First-principles data

With DFT-r2SCAN, we obtain for ZrTiSi2 (space group Pmn21) an optical reflectivity R at 450 nm of 44 %, an optical reflectivity R at 550 nm of 49 %, an optical reflectivity R at 633 nm of 50 % and an optical reflectivity R at 650 nm of 51 %. Calculations on Cu1 Ge3 Pt4 Y2 (space group P-4m2) with DFT-r2SCAN yield an optical reflectivity R at 450 nm of 41 %, an optical reflectivity R at 550 nm of 45 %, an optical reflectivity R at 633 nm of 53 % and an optical reflectivity R at 650 nm of 54 %. With DFT-r2SCAN, we obtain for In3 Rh2 (space group Immm) an optical reflectivity R at 450 nm of 40 %, an optical reflectivity R at 550 nm of 42 %, an optical reflectivity R at 633 nm of 50 % and an optical reflectivity R at 650 nm of 52 %. Calculations on F8 Fe1 Mn2 (space group I-42m) with r2SCAN+U yield an optical reflectivity R at 450 nm of 12 %, an optical reflectivity R at 550 nm of 6 %, an optical reflectivity R at 633 nm of 3 % and an optical reflectivity R at 650 nm of 4 %. Calculations on Mg5Rh2Pt (space group Pbam) with DFT-r2SCAN yield an optical reflectivity R at 450 nm of 56 %, an optical reflectivity R at 550 nm of 54 %, an optical reflectivity R at 633 nm of 55 % and an optical reflectivity R at 650 nm of 55 %. Calculations on In2 Pt1 Rh1 (space group P4/mmm) with DFT-r2SCAN yield an optical reflectivity R at 450 nm of 48 %, an optical reflectivity R at 550 nm of 43 %, an optical reflectivity R at 633 nm of 42 % and an optical reflectivity R at 650 nm of 42 %. Calculations on Cu2RhSe4 (space group P2/m) with DFT-r2SCAN yield an optical reflectivity R at 450 nm of 45 %, an optical reflectivity R at 550 nm of 43 %, an optical reflectivity R at 633 nm of 39 % and an optical reflectivity R at 650 nm of 39 %. With DFT-r2SCAN, we obtain for In3 Rh2 Y2 (space group C2/m) an optical reflectivity R at 450 nm of 50 %, an optical reflectivity R at 550 nm of 45 %, an optical reflectivity R at 633 nm of 46 % and an optical reflectivity R at 650 nm of 48 %. With DFT-r2SCAN, we obtain for Hf6 W1 Zn5 (space group Cmmm) an optical reflectivity R at 450 nm of 52 %, an optical reflectivity R at 550 nm of 53 %, an optical reflectivity R at 633 nm of 53 % and an optical reflectivity R at 650 nm of 53 %. With DFT-r2SCAN, we obtain for Sr2RhPd3Sn4 (space group P-4m2) an optical reflectivity R at 450 nm of 47 %, an optical reflectivity R at 550 nm of 60 %, an optical reflectivity R at 633 nm of 67 % and an optical reflectivity R at 650 nm of 68 %. With DFT-r2SCAN, we obtain for Ag7 Pd1 (space group Fm-3m) an optical reflectivity R at 450 nm of 66 %, an optical reflectivity R at 550 nm of 74 %, an optical reflectivity R at 633 nm of 79 % and an optical reflectivity R at 650 nm of 80 %. Calculations on Ru3 Si7 Y1 (space group R-3c) with DFT-r2SCAN yield an optical reflectivity R at 450 nm of 47 %, an optical reflectivity R at 550 nm of 44 %, an optical reflectivity R at 633 nm of 42 % and an optical reflectivity R at 650 nm of 40 %.